Experiment gives Co (phase not stated) a work function of 5 eV (clean surface in vacuum). A (10-10) slab of hexagonal Co (P6_3/mmc) (no reconstruction, short-d_12 terrace termination) was studied in PBEsol (remark: not checked against measurements), where its vacuum work function equals 4.8 eV.
Experiment gives the (10-10) surface of Os (P63/mmc) a work function of 5.34 eV (single crystal, (10-10) face). Within r2SCAN, a (10-10) slab of hexagonal Os (P6_3/mmc) (16.6 Å thick slab, relaxed (1×1) surface, cleaved between atomic layers 1.58 Å apart) (remark: r2SCAN probably overstates the clean faces' magnetism) is found to have a vacuum work function of 5.1 eV.
Within r2SCAN, cleavage through a sheet of interstitial Cu in the (111) plane of Si (Fd-3m) (1.95 Cu per nm² or 1 per 4 primitive cells of the plane, neutral cell, cut between atomic planes 2.36 Å apart, with Cu on the relaxed surface after cleaving) (remark: may depend on the slab's thickness) is found to have a vacuum work function (of the face with Cu) of 4.5 eV.
Cleavage through a sheet of Zr on Co sites in the (111) plane of CoSi2 (Fm-3m) (fluorite-type structure, 2.05 Zr per nm² or 1 per 4 primitive cells of the plane, neutral cell, cut between atomic planes 1.53 Å apart, with Si outermost on both sides, with Zr on the relaxed surface after cleaving) was studied in r2SCAN, where its vacuum work function (of the face with Zr) equals 4.5 eV.